DFT results

Task: estimate the DFT-r2SCAN result for CaO₂ (C2/c, monoclinic).
Answer: length of lattice vector a 7.086 Å, lattice parameter b 3.557 Å, c-axis length 6.691 Å, calculated density 3.242 g/cm³, mean nearest-neighbour distance 1.789 Å and lattice angle β of the conventional cell 118.9 °
As measured, CaO2 (I4/mmm) has a density of 3.23 g/cm³.